According to HSE06 on r²SCAN geometries, a Ga atom (neighbours O at 1.81, 1.85, 1.86 and 1.91 Å; nearest metal Zn at 2.77 Å; 4.57 Å from the defect) at an O vacancy holding one H (charge 0; as H on metal; the missing O was bonded to 2 Ga and 1 Zn; nearest metals Ga at 1.7 Å, Ga at 2.0 Å, Zn at 2.1 Å, Zn at 2.5 Å and Zn at 3.4 Å) in amorphous Ga-Zn oxide (Ga:Zn = 1:2) (remark: not checked against measurements; a learned potential made the glass; this method's Ga and In couplings were 30 to 70% too small in two measured radicals; the isotropic part lacks core polarization; this form is never the stable one in HSE06) has an A$_{iso}$(⁶⁹Ga) of 45.3 MHz, a ⁶⁹Ga hyperfine tensor eigenvalue closest to zero of 43.3 MHz, a principal value of A(⁶⁹Ga) with the second-largest magnitude of 43.8 MHz and a principal ⁶⁹Ga HFCC (largest in magnitude) of 49.0 MHz.
According to LAK on r²SCAN geometries, a Ga atom (neighbours O at 1.85, 1.86, 1.88 and 1.88 Å; nearest metal Ga at 3.13 Å; 4.32 Å from the defect) at an O vacancy holding one H (charge 0; as H on metal; the missing O was bonded to 2 Ga and 2 Zn; nearest metals Zn at 1.9 Å, Ga at 2.0 Å, Zn at 2.4 Å, Ga at 2.4 Å and Zn at 3.4 Å) in amorphous Ga-Zn-O with Ga:Zn = 2:1 (remark: not checked against measurements; a learned potential made the glass; it may ionize in a larger cell; the isotropic part lacks core polarization; this form is never the stable one in HSE06) has an A$_{iso}$(⁶⁹Ga) of 138 MHz, a ⁶⁹Ga hyperfine tensor eigenvalue closest to zero of 135 MHz, a principal value of A(⁶⁹Ga) with the second-largest magnitude of 135 MHz and a principal ⁶⁹Ga HFCC (largest in magnitude) of 143 MHz.
According to HSE06 on r²SCAN geometries, a Ga atom (neighbours O at 1.84, 1.84, 1.92, 1.94 and 2.10 Å; nearest metal Ga at 2.91 Å; 4.92 Å from the defect) at an O vacancy holding one H (charge 0; as H on metal; the missing O was bonded to 3 Ga; nearest metals Ga at 1.9 Å, Ga at 2.1 Å, Ga at 2.3 Å, Ga at 3.1 Å and Ga at 3.1 Å) in Ga$_{2}$O$_{3}$ in the amorphous phase (remark: not checked against measurements; a learned potential made the glass; this method's Ga and In couplings were 30 to 70% too small in two measured radicals; the isotropic part lacks core polarization; this form is never the stable one in HSE06) has an A$_{iso}$(⁶⁹Ga) of 150 MHz, a ⁶⁹Ga hyperfine tensor eigenvalue closest to zero of 145 MHz, a principal value of A(⁶⁹Ga) with the second-largest magnitude of 145 MHz and a principal ⁶⁹Ga HFCC (largest in magnitude) of 160 MHz.
According to LAK on r²SCAN geometries, a Ga atom (neighbours O at 1.85, 1.93, 1.97 and 1.98 Å; nearest metal Ga at 2.68 Å; 2.09 Å from the defect) at an O vacancy holding one H (charge 0; as H on metal; the missing O was bonded to 4 Ga; nearest metals Ga at 1.7 Å, Ga at 2.0 Å, Ga at 2.1 Å, Ga at 2.1 Å and Ga at 3.3 Å) in amorphous In-Ga-O with In:Ga = 1:2 (remark: not checked against measurements; a learned potential made the glass; the isotropic part lacks core polarization; this form is never the stable one in HSE06) has an A$_{iso}$(⁶⁹Ga) of 760 MHz, a ⁶⁹Ga hyperfine tensor eigenvalue closest to zero of 712 MHz, a principal value of A(⁶⁹Ga) with the second-largest magnitude of 714 MHz and a principal ⁶⁹Ga HFCC (largest in magnitude) of 852 MHz.
At the HSE06 on r²SCAN geometries level, the metal with the most spin at an O vacancy holding one H (charge 0; with one electron trapped on metals) in amorphous InGaZnO4 of low density (5.53 g/cm³) (remark: not checked against measurements; a learned potential made the glass; this method's Ga and In couplings were 30 to 70% too small in two measured radicals; the isotropic part lacks core polarization; such forms are almost never the stable ones; some sites may ionize in a larger cell; some sites aren't minima in HSE06) shows a mean isotropic hyperfine constant a$_{iso}$ for ⁶⁹Ga over 4 sites where that is Ga of 2178 MHz, an isotropic ⁶⁹Ga hyperfine coupling, lowest of 4 sites where that is Ga of 1380 MHz, a highest ⁶⁹Ga Fermi-contact hyperfine coupling across 4 sites where that is Ga of 3327 MHz and a spread (1σ) of the ⁶⁹Ga Fermi contact coupling constant over 4 sites where that is Ga of 920 MHz.